{"compound": "H-terminated Si(100)-(2×1) with one H per dimer atom", "system": "reaction Si-H* + SiHCl3 → Si-Cl* + SiH2Cl2 (ligand's swap with surface hydrogen), slab area 1.18 nm² per cell", "method": "HSE06-D3(BJ)//r2SCAN+rVV10", "remark": "not checked against measurements", "adsorption energy before reaction (negative if bound) [eV]": -0.47, "reaction energy (from the separated reactants to the separated products) [eV]": -0.04, "reaction energy (from the separated reactants to the adsorbed products, before desorption) [eV]": -0.40, "desorption energy of the gaseous product [eV]": 0.35}
{"compound": "(OH + H)/Si0.5Ge0.5(100) (one Si–OH and one Ge–H per dimer, alternate sides of the row)", "system": "etch step (*Ge)(*GeH)(*Si)Si(OH) + H2O(g) → (*Ge)(*GeH)Si(OH)2 + *SiH (H2O breaking the Si-Si back bond), Si site, nearest neighbors before the step: O 1.66 Å, Si 2.36 Å, Ge 2.40 Å, Ge 2.47 Å, bond broken: 2.36 Å, cell area: 1.22 nm²", "method": "RPBE//r2SCAN+rVV10", "remark": "not checked against measurements; one random arrangement of the alloy", "adsorption energy before reaction (negative if bound) [eV]": -0.26, "reaction energy (from the separated reactants to the product) [eV]": -0.05}
{"compound": "amorphous SiO2 with a surface OH density of 4.1 nm⁻²", "system": "etch step (*O)3SiF + COF2(g) → (*O)2SiF2 + *OCOF (COF2 breaking the Si-O back bond), Si center, neighbors before reaction F (1.58 Å), O (1.60 Å), O (1.61 Å) and O (1.63 Å), scission of the 1.63 Å bond, 1.45 nm² cell", "method": "HSE06-D3(BJ)//r2SCAN+rVV10", "remark": "not checked against measurements; one patch of a glass that a learned potential made; one site of one small amorphous model; the reference surface relaxed to a lower form; the surface is metastable, as it has a lower form", "adsorption energy before reaction (negative if bound) [eV]": -0.40, "reaction energy (from the separated reactants to the product) [eV]": -1.66}